compound  space group  method  heat of formation [eV atom⁻¹]
NiFeCo6  No. 65  r2SCAN  -0.02